First-principles data

* Ba₂ScAuO₄ (#123): MACE-MPA-0 (machine-learned potential) elastic constant C44 12.94 GPa, Poisson's ratio (Hill average) 0.332
* LaCoSn₅ (#123): PET-OMat-S (machine-learned potential) elastic constant C44 20.23 GPa, Poisson's ratio (Hill average) 0.323, longitudinal speed of sound in a polycrystal 3.540 km/s, transverse speed of sound in a polycrystal 1.811 km/s, elastic Debye temperature 208.1 K
* Ti₅Ru₄Al (#123): MACE-MPA-0 (machine-learned potential) elastic constant C44 79.04 GPa, Poisson's ratio (Hill average) 0.316, longitudinal speed of sound in a polycrystal 6.181 km/s, transverse speed of sound in a polycrystal 3.205 km/s, elastic Debye temperature 434.4 K
* Ba2Cr2OSe2F2 (I4/mmm): SevenNet-l3i5 (machine-learned potential) (remark: not the ground state) elastic constant C44 21.41 GPa, Poisson's ratio (Hill average) 0.347, longitudinal speed of sound in a polycrystal 4.519 km/s, transverse speed of sound in a polycrystal 2.188 km/s, elastic Debye temperature 268.4 K
* VMo₃N₄ (#187): PET-OMat-S (machine-learned potential) elastic constant C44 230.1 GPa, Poisson's ratio (Hill average) 0.239, longitudinal speed of sound in a polycrystal 8.736 km/s, transverse speed of sound in a polycrystal 5.116 km/s, elastic Debye temperature 791.3 K
* RbNiBiF₆ (#143): GGA-PBEsol elastic constant C44 12.49 GPa, largest spin moment on one atom 1.661 μB, Poisson's ratio (Hill average) 0.253, longitudinal speed of sound in a polycrystal 2.634 km/s, transverse speed of sound in a polycrystal 1.515 km/s, elastic Debye temperature 191.8 K
* In₄PAs₂Sb (#160): GGA-PBEsol elastic constant C44 21.95 GPa, Poisson's ratio (Hill average) 0.304, Vickers hardness (empirical estimate) 3.642 GPa, longitudinal speed of sound in a polycrystal 3.963 km/s, transverse speed of sound in a polycrystal 2.104 km/s, elastic Debye temperature 227.8 K
* CsRbAuCl (#216): GGA-PBEsol elastic constant C44 6.52 GPa, Poisson's ratio (Hill average) 0.282, longitudinal speed of sound in a polycrystal 2.223 km/s, transverse speed of sound in a polycrystal 1.224 km/s, elastic Debye temperature 125.8 K
* BaAu₂P₄ (#139): MACE-MPA-0 (machine-learned potential) elastic constant C44 9.59 GPa, Poisson's ratio (Hill average) 0.424
* Co5Al2 (R-3m): SevenNet-0 (machine-learned potential) elastic constant C44 62.95 GPa, Poisson's ratio (Hill average) 0.384, longitudinal speed of sound in a polycrystal 6.331 km/s, transverse speed of sound in a polycrystal 2.744 km/s, elastic Debye temperature 409.7 K
* Cu₂InGaTe₄ (#121): GGA-PBEsol elastic constant C44 31.25 GPa, Poisson's ratio (Hill average) 0.313, longitudinal speed of sound in a polycrystal 3.720 km/s, transverse speed of sound in a polycrystal 1.941 km/s, elastic Debye temperature 212.6 K
* TiWAl (P63/mmc): PET-MAD-S 1.6 (machine-learned potential) elastic constant C44 58.87 GPa, Poisson's ratio (Hill average) 0.265, longitudinal speed of sound in a polycrystal 5.568 km/s, transverse speed of sound in a polycrystal 3.147 km/s, elastic Debye temperature 417.4 K
* MgZr₄Cu (#123): EAM (force field) elastic constant C44 60.65 GPa, Poisson's ratio (Hill average) 0.348, longitudinal speed of sound in a polycrystal 4.796 km/s, transverse speed of sound in a polycrystal 2.315 km/s, elastic Debye temperature 283.2 K
* BeZnB (#216): vdW-DF2 elastic constant C44 62.86 GPa, Drude plasma energy (mean over directions) 8.166 eV, resistivity times mean free path, ρλ (mean over directions) 7.223 10⁻¹⁶ Ω m², Poisson's ratio (Hill average) 0.254, longitudinal speed of sound in a polycrystal 6.865 km/s, transverse speed of sound in a polycrystal 3.940 km/s
* MnPdCuGe2 (I-4m2): HSE06 elastic constant C44 6.30 GPa, largest spin moment on one atom 4.502 μB
* RaCd₂Bi₂ (#164): PET-MAD-S 1.6 (machine-learned potential) elastic constant C44 9.06 GPa, Poisson's ratio (Hill average) 0.333
* V2NbFe (Fm-3m): HSE06 elastic constant C44 33.87 GPa, Poisson's ratio (Hill average) 0.372, longitudinal speed of sound in a polycrystal 6.118 km/s, transverse speed of sound in a polycrystal 2.762 km/s, elastic Debye temperature 392.9 K
* Zn₂GeSiAs₄ (#121): PET-OMat-S (machine-learned potential) elastic constant C44 53.01 GPa, Poisson's ratio (Hill average) 0.243, longitudinal speed of sound in a polycrystal 4.852 km/s, transverse speed of sound in a polycrystal 2.827 km/s, elastic Debye temperature 328.8 K
* Pb₃ZnSnTe₅ (#160): PET-OMAD-S (machine-learned potential) elastic constant C44 21.30 GPa, Poisson's ratio (Hill average) 0.399
* CsRb₂WO₃F₃ (#146): PET-OMat-S (machine-learned potential) elastic constant C44 14.86 GPa, highest zone-centre vibration of the computed cell 852.4 cm⁻¹, energy of mixing from Rb3WO3F3 and Cs3WO3F3 in the R3 structure -6.054 meV/atom, Poisson's ratio (Hill average) 0.304, longitudinal speed of sound in a polycrystal 3.167 km/s, transverse speed of sound in a polycrystal 1.680 km/s
* GaAlB3N5 (R3m): SevenNet-l3i5 (machine-learned potential) elastic constant C44 113.5 GPa, Poisson's ratio (Hill average) 0.299, Vickers hardness (empirical estimate) 18.70 GPa, longitudinal speed of sound in a polycrystal 10.18 km/s, transverse speed of sound in a polycrystal 5.453 km/s, elastic Debye temperature 908.8 K
* MgHgTe2 (P3m1): PET-MAD-S 1.6 (machine-learned potential) elastic constant C44 11.65 GPa, Poisson's ratio (Hill average) 0.335, longitudinal speed of sound in a polycrystal 3.122 km/s, transverse speed of sound in a polycrystal 1.555 km/s, elastic Debye temperature 159.3 K
* LaInCu₂O₄ (#164): SevenNet-l3i5+D3(BJ) (machine-learned potential) elastic constant C44 8.80 GPa, Poisson's ratio (Hill average) 0.407, longitudinal speed of sound in a polycrystal 4.876 km/s, transverse speed of sound in a polycrystal 1.927 km/s, elastic Debye temperature 257.9 K
* TaRuC (#189): PET-OMAD-S (machine-learned potential) elastic constant C44 137.0 GPa, Poisson's ratio (Hill average) 0.334, longitudinal speed of sound in a polycrystal 5.900 km/s, transverse speed of sound in a polycrystal 2.943 km/s, elastic Debye temperature 434.7 K
* Cu2HgO3 (R-3m): SevenNet-0 (machine-learned potential) elastic constant C44 13.07 GPa, Poisson's ratio (Hill average) 0.452, longitudinal speed of sound in a polycrystal 4.322 km/s, transverse speed of sound in a polycrystal 1.275 km/s, elastic Debye temperature 189.4 K
* CaPbTe₂ (#166): PET-OMat-S (machine-learned potential) elastic constant C44 31.06 GPa, Poisson's ratio (Hill average) 0.259, longitudinal speed of sound in a polycrystal 3.277 km/s, transverse speed of sound in a polycrystal 1.869 km/s, elastic Debye temperature 190.2 K
* RbMgInBr6 (P312): PET-OMAD-S (machine-learned potential) elastic constant C44 5.69 GPa, Poisson's ratio (Hill average) 0.304, longitudinal speed of sound in a polycrystal 2.585 km/s, transverse speed of sound in a polycrystal 1.373 km/s, elastic Debye temperature 139.6 K
* Sc₂RuAg₂ (#139): PET-OMat-S (machine-learned potential) elastic constant C44 49.22 GPa, Poisson's ratio (Hill average) 0.310, longitudinal speed of sound in a polycrystal 4.630 km/s, transverse speed of sound in a polycrystal 2.431 km/s, elastic Debye temperature 308.3 K
* FrRbK2OBr2 (I4mm): PET-MAD-S 1.6 (machine-learned potential) elastic constant C44 4.95 GPa, Poisson's ratio (Hill average) 0.259, longitudinal speed of sound in a polycrystal 2.424 km/s, transverse speed of sound in a polycrystal 1.382 km/s, elastic Debye temperature 138.2 K
* NiAl₄Ga (#123): PET-OMat-S (machine-learned potential) elastic constant C44 53.35 GPa, Poisson's ratio (Hill average) 0.271, longitudinal speed of sound in a polycrystal 6.168 km/s, transverse speed of sound in a polycrystal 3.459 km/s, elastic Debye temperature 447.3 K
* Na₂ZnSnS₄ (#121): B3LYP elastic constant C44 9.82 GPa, highest zone-centre vibration of the computed cell 330.9 cm⁻¹, Poisson's ratio (Hill average) 0.349
* GdNiAs (#194): SevenNet-0 (machine-learned potential) elastic constant C44 30.19 GPa, Poisson's ratio (Hill average) 0.363, longitudinal speed of sound in a polycrystal 4.052 km/s, transverse speed of sound in a polycrystal 1.877 km/s, elastic Debye temperature 236.7 K